Calculated properties

1. melilite-type K2CoV2O7: r2SCAN+U mean spins with what they induce (Co) 3 μB
2. monoclinic Mn1 S6 Sr5 (space group C2/m, No. 12): r2SCAN+rVV10 mean spins with what they induce (Mn) 5 μB
3. tetragonal Ga1 Mn2 Zr3 (space group P4/mmm, No. 123): r²SCAN mean spins with what they induce (Mn) 2.75 μB
4. NaCrHfS4 (space group P2/m): r²SCAN mean spins with what they induce (Cr) 3 μB
5. tetragonal Cl1 I5 Nb1 Rb2 (space group I4mm, No. 107): r2SCAN+rVV10 mean spins with what they induce (Nb) 1 μB
6. tetragonal Cu1 Fe1 In2 Ir2 Ti2 (space group P-4m2, No. 115): r²SCAN mean spins with what they induce (Fe) 1.92 μB
7. trigonal Gd1 Rb2 S4 Sc1 (space group P-3m1, No. 164): r2SCAN+rVV10 mean spins with what they induce (Gd) 7 μB
8. tetragonal F4 Ni1 Sr1 (space group I4/mcm, No. 140): r2SCAN+U mean spins with what they induce (Ni) 2 μB
9. triclinic C2 Ca1 Cr1 O6 (space group P-1, No. 2): r2SCAN+U mean spins with what they induce (Cr) 4 μB
10. Tl2VBr4F2 (space group I4/mmm): r2SCAN+U+rVV10 mean spins with what they induce (V) 1 μB
11. tetragonal Eu1 Ge3 Ir1 (space group I4mm, No. 107): r2SCAN+U mean spins with what they induce (Eu) 6.97 μB
12. cubic Ga3 La1 Mn1 (space group Pm-3m, No. 221): r²SCAN mean spins with what they induce (Mn) 1.96 μB
13. tetragonal Fe1 Mn1 Se2 (space group P-4m2, No. 115): r²SCAN mean spins with what they induce (Mn) 4.23 μB, mean spins with what they induce (Fe) 3.53 μB
14. monoclinic K1 Ni1 O8 Tc2 (space group C2/m, No. 12): r²SCAN mean spins with what they induce (Ni) 1 μB
15. orthorhombic Co1 Y1 Zn2 (space group Cmcm, No. 63): r²SCAN mean spins with what they induce (Co) 1.04 μB
16. triclinic Cu1 Ge2 O7 Rb4 (space group P-1, No. 2): r2SCAN+U mean spins with what they induce (Cu) 1 μB
17. Fr3RbHg2F9 (space group P-3m1): r²SCAN mean spins with what they induce (Hg) 0.35 μB
18. Ta2MnRh (space group P4/mmm): r²SCAN mean spins with what they induce (Mn) 2.6 μB
19. AgTcH2F8 (space group P-1): r2SCAN+rVV10 mean spins with what they induce (Tc) 2 μB
20. TiPdP (space group Pnma): r²SCAN mean spins with what they induce (Ti) 0.81 μB
21. trigonal Eu1 F6 La1 Na1 (space group P3, No. 143): r2SCAN+U mean spins with what they induce (Eu) 6.99 μB
22. cubic O7 Rh2 Sr2 (space group Fd-3m, No. 227): r²SCAN mean spins with what they induce (Rh) 2 μB
23. monoclinic Cr2 Se6 Ti1 Tl2 (space group C2/m, No. 12): r2SCAN+rVV10 mean spins with what they induce (Cr) 3 μB
24. trigonal Mn1 O6 Sn1 Te1 (space group P-31c, No. 163): r2SCAN+U mean spins with what they induce (Mn) 5 μB
25. orthorhombic Ni1 O3 Se1 (space group Pnma, No. 62): r2SCAN+U mean spins with what they induce (Ni) 2 μB
26. monoclinic FeC6O4Cl2·3H2O (space group C2/c, No. 15): r2SCAN+U+rVV10 mean spins with what they induce (Fe) 4 μB
27. CuMnInTe3 (space group Cm): r²SCAN mean spins with what they induce (Mn) 4.92 μB
28. monoclinic Cu2 O6 Te1 Zn1 (space group C2/c, No. 15): r²SCAN mean spins with what they induce (Cu) 0.88 μB
29. Ba2CuUO6 (space group I4/m): r2SCAN+U mean spins with what they induce (Cu) 1 μB
30. triclinic Cl8 Cs1 Mn1 Pb2 (space group P-1, No. 2): r2SCAN+U+rVV10 mean spins with what they induce (Mn) 4 μB
31. monoclinic Al1 K1 Mn1 O4 (space group P2/m, No. 10): r2SCAN+U mean spins with what they induce (Mn) 3 μB
32. tetragonal Hf1 In1 Ti1 Zr1 (space group P4/nmm, No. 129): r²SCAN (remark: With all its spins parallel, the crystal lies 5.0 meV per spin above this order in r2SCAN, which is far less than in the model. So its spins don't follow the model, and none of these values can be relied on) mean spins with what they induce (Ti) 0.66 μB